Simulation summary

[rev-vdW-DF2//r2SCAN+rVV10] gold (111) surface, bare before adsorption, with 4.6 × 10¹⁴ O atoms/cm² adsorbed, removal of one surface atom as Au(g), 0.87 nm² cell (remark: not checked against measurements; a rebuilt layer, which a real surface needn't reach; an upper bound): removal energy (at the easiest site found, with any ligands taken from the surface) = 3.47 eV